First-principles data

Within LAK, LiAg (space group I41/amd) (remark: doubtful: it includes the strain energy of another functional's geometry) is found to have a formation enthalpy of -0.1 eV/atom. YNbO4 (space group P2/c) was studied in DFT-LDA (remark: doubtful: it includes the strain energy of another functional's geometry), where its formation enthalpy equals -3.5 eV/atom. Within PET-MAD-S 1.6 (machine-learned potential), Zn2STe (space group R3m) is found to have a formation enthalpy of -0.7 eV/atom. In4AsP3 (space group P-43m) was studied in DFT-LDA (remark: doubtful: it includes the strain energy of another functional's geometry), where its formation enthalpy equals -0.2 eV/atom. Within r2SCAN meta-GGA, alpha-germanium telluride (space group R3m) (remark: doubtful: it includes the strain energy of another functional's geometry) is found to have a formation enthalpy of 0.0 eV/atom. In the lab, it shows a formation enthalpy of -7.8 kcal/mol (298 K). Within r2SCAN+D3(BJ), a sheet of Sb2SSeTe (space group Pm) (1 layer) (remark: doubtful: it includes the strain energy of another functional's geometry) is found to have a formation enthalpy of -0.2 eV/atom. Within DFT (PBEsol), Ni4GeSi (space group Pmn21) is found to have a formation enthalpy of -0.5 eV/atom. Be3B2O6 (space group P42/mnm) was studied in PW91 (remark: doubtful: it includes the strain energy of another functional's geometry), where its formation enthalpy equals -2.5 eV/atom. When Be3B2O6 (phase not stated) is measured, the formation enthalpy is -3104 kJ/mol (single crystal, 298 K, reaction calorimetry). Al2AsPO8 (space group I-4) was studied in SevenNet-l3i5 (machine-learned potential), where its formation enthalpy equals -2.3 eV/atom. SnGe3O8 (space group P2) was studied in r2SCAN meta-GGA, where its formation enthalpy equals -1.8 eV/atom. Within DFT (PBEsol), Cd6Hg2MgZnSe10 (space group P1) is found to have a formation enthalpy of -0.6 eV/atom. Within r2SCAN meta-GGA, Al3GaAs4 (space group P-43m) is found to have a formation enthalpy of -0.6 eV/atom.